Calculated properties

Calculations on tetragonal MgLa6Al (P4/mmm) with PBEsol yield a cell length a of 4.951 Å, a unit cell dimension c of 9.898 Å, a density of 6.054 g cm⁻³, an average nearest-neighbor distance ⟨d_NN⟩ of 3.455 Å, a shortest Mg nearest-neighbour distance of 3.501 Å and a first-shell Mg bond distance (max.) of 3.562 Å. Calculations on rock-salt InSb (Fm-3m) with LDA (remark: doubtful: it includes the strain energy of another functional's geometry) yield a heat of formation of 0.0 eV atom⁻¹. As measured, InSb (F-43m) has a formation enthalpy of -7.44 kcal/mol (298 K). With r2SCAN, we obtain for a free-standing 2D crystal of SnSb2Te4 (ε_biax = +3% in plane) an E_strain of 13.54 meV atom⁻¹ and a mean in-plane 2D stress (positive = tensile) of 2.910 N/m. Calculations on TiN (Fm-3m) (on the lattice of HfN) with PBEsol yield a stiffness matrix element C44 of 135.1 GPa, a ν (Hill average) of 0.146, a polycrystalline longitudinal sound velocity of 7.513 km s⁻¹, a polycrystalline transverse sound velocity of 4.837 km s⁻¹ and a Debye temperature from elastic constants of 704.2 K. As measured, unstrained TiN (B1, Fm-3m) has a Debye temperature of 636 K (calorimetric, computed per mole of metal atoms only, low-temperature specific heat). As measured, unstrained TiN (Fm-3m) has a Poisson's ratio of 0.25, a longitudinal speed of sound of 9.4 km/s (Brillouin scattering) and a transverse speed of sound of 5.72 km/s (Brillouin scattering). As measured, unstrained TiN (cubic, Fm-3m) has a C44 of 170 GPa. With PBEsol, we obtain for MnP-type nickel monosilicide (pressure: 4 GPa) a first-shell Ni bond distance (max.) of 2.643 Å and a volume strain ε_V of -2.057 %. Calculations on orthorhombic BaNi2As4 (Fddd) with PBE yield an average volume per atom of 21 Å3/atom. Calculations on LaLuO3 (P3m1) (-0.75% biaxial strain in the (0001) plane) with PBEsol yield a minimum optical phonon frequency ω_min at the Γ point (imaginary modes negative) of 100.2 cm⁻¹ and a ⟨ε_∞⟩ of 4.602. With LDA, we obtain for InGaSe2 (P-6m2) a calculated band gap E_g of 0.4 eV. Calculations on MgZnO2 (P3m1) (at 5 GPa) with MACE-MPA-0 (machine-learned potential) yield an average volume per atom of 12 Å3/atom. With r2SCAN, we obtain for LaScO3 (C2/m) a heat of formation of -3.8 eV atom⁻¹. Calculations on SnSi3O8 (Cmmm) (on the lattice of GeSi3O8) with PBE yield a direction-averaged hole mass m_h (harmonic mean) of 1.323 m0. With HSE03, we obtain for a free-standing 2D crystal of tin selenide a calculated min. direct gap of 1.003 eV. With PBE, we obtain for tetragonal CoCuIn2 (P4/mmm) (remark: not the ground state) a density of electronic states g(E) within roughly 0.2 eV on either side of the Fermi level of 0.387 states/eV per atom, a ⟨v_F⟩ of 6.073 10⁵ m/s, a spin polarisation near the Fermi level of -15.70 % and a largest atomic spin magnetic moment of 0.731 μ_B. Calculations on InGa2As2Sb (P3m1) with PBE+D3 yield a heat of formation of -0.2 eV atom⁻¹. Calculations on cubic KLaSn2O6 (Fm-3m) with PBE0@PBE yield a calculated band gap E_g of 4.0 eV. With PET-OMat-S (machine-learned potential), we obtain for monoclinic Hf2Ti5N7 (C2/m) (C2/m ordering, 48% unlike pairs) a heat of formation of -1.8 eV atom⁻¹.